We ran HSE06 on RbCdSb (space group P-6m2) and found that its calculated direct gap E_g^dir is 0.76 eV.
We ran r²SCAN+rVV10 on InPaF8 (space group P-4) and found that its calculated direct gap E_g^dir is 4.72 eV.
When Rb2Si3Cl14 (space group P-42m) is calculated with r²SCAN+rVV10, the calculated direct gap E_g^dir is 4.29 eV.
When La4Ti3O9S3 (space group P4/nmm) is calculated with r²SCANh, the calculated direct gap E_g^dir is 1.72 eV, the ρ is 5.13 g/cc and the energy relative to competing phases is 50 meV per atom.
We ran HSE06 on LiBC (space group P63/mmc) and found that its calculated direct gap E_g^dir is 1.95 eV, its ρ is 2.19 g/cc and its energy relative to competing phases is -100 meV per atom.
We ran r²SCAN+rVV10 on Pb2MgWO6 (space group Cm) and found that its calculated direct gap E_g^dir is 2.78 eV.
When Tl6PbI10 (space group P-31c) is calculated with HSE06, the calculated direct gap E_g^dir is 1.84 eV.
We ran PBE on KSiF5 (space group P63/mmc) and found that its calculated direct gap E_g^dir is 6.58 eV.
When Li2BeSiO4 (space group I-4) is calculated with r²SCAN, the calculated direct gap E_g^dir is 7.40 eV.
We ran r²SCAN on AgMgF5 (space group P-1) and found that its calculated direct gap E_g^dir is 1.74 eV.
We ran PBE on TiVCl6 (space group Fdd2) and found that its calculated direct gap E_g^dir is 0.17 eV.
We ran HSE06 on KCaAs (space group P63/mmc) and found that its calculated direct gap E_g^dir is 1.44 eV.
When CeTi2Te6 (space group R-3) is calculated with r²SCAN, the calculated direct gap E_g^dir is 0.44 eV.
We ran r²SCANh on NaAl3P2S2 (space group P-4m2) and found that its calculated direct gap E_g^dir is 2.98 eV, its ρ is 2.19 g/cc and its energy relative to competing phases is 41 meV per atom.
We ran HSEsol on Cs2RbI3 (space group Cmcm) and found that its calculated direct gap E_g^dir is 4.76 eV and its ρ is 4.18 g/cc.
We ran HSE06 on BiMgO2Br (space group P21/m) and found that its calculated direct gap E_g^dir is 4.77 eV.
We ran PBE on Na3LuBr6 (space group P21/c) and found that its calculated direct gap E_g^dir is 4.16 eV.
When CaVHO2 (space group I4/mcm) is calculated with HSE06, the calculated direct gap E_g^dir is 2.64 eV and the ρ is 3.89 g/cc.
When RbCdCl3 (space group Pnma) is calculated with r²SCAN+rVV10, the calculated direct gap E_g^dir is 4.40 eV.
We ran HSEsol on MgZnTe2 (space group P-4m2) and found that its calculated direct gap E_g^dir is 2.58 eV, its ρ is 4.71 g/cc and its energy relative to competing phases is 13 meV per atom.
In experiments on LaCuS2 (P21/c), the density is 5.29 g/cm³ (monoclinic, single crystal, directly measured density). We ran r²SCANh on LaCuS2 (space group P21/c) and found that its calculated direct gap E_g^dir is 2.20 eV, its ρ is 5.33 g/cc and its energy relative to competing phases is -44 meV per atom.
When MgVS2 (space group R-3m) is calculated with HSE06, the calculated direct gap E_g^dir is 3.14 eV.
We ran HSE06 on Ba4Nb2O9 (space group P-3m1) and found that its calculated direct gap E_g^dir is 4.54 eV.
We ran r²SCANh on MgCdO2 (space group R-3m) and found that its calculated direct gap E_g^dir is 3.37 eV, its ρ is 6.32 g/cc and its energy relative to competing phases is 61 meV per atom.
We ran r²SCAN on Sr5Co2Fe2O11 (space group I4/mmm) and found that its calculated direct gap E_g^dir is 0.78 eV.
We ran HSE06 on Li5BO4 (space group Pbca) and found that its calculated direct gap E_g^dir is 7.61 eV.
When Lu3IrO6 (space group R-3) is calculated with HSE06, the calculated direct gap E_g^dir is 3.97 eV.
When BaAl2GeSe6 (space group P1) is calculated with HSEsol, the calculated direct gap E_g^dir is 3.06 eV, the ρ is 4.68 g/cc and the energy relative to competing phases is 21 meV per atom.
When LaMoO4Cl (space group Pc) is calculated with HSE06, the calculated direct gap E_g^dir is 4.14 eV.
When Cu2CdHfTe4 (space group P-42m) is calculated with HSEsol, the calculated direct gap E_g^dir is 2.36 eV, the calculated energy gap including spin-orbit interaction is 2.17 eV, the ρ is 6.59 g/cc and the energy relative to competing phases is 47 meV per atom.
Experimentally, KSc(SO4)2 (monoclinic, KFe(SO4)2 type, C2/m) has a density of 2.58 g/cm³ (X-ray density). We ran PBE0 on KSc(SO4)2 (space group Cm) and found that its calculated direct gap E_g^dir is 6.11 eV, its ρ is 2.63 g/cc and its energy relative to competing phases is 172 meV per atom.
We ran HSE06 on CuSi4P3 (space group Cc) and found that its calculated direct gap E_g^dir is 0.83 eV.